Calculated properties

We ran HSEsol on CdCoO₂ (P4̄m2, tetragonal) (remark: not the ground state) and found that its maximum atom-resolved spin moment is 2.661 μB.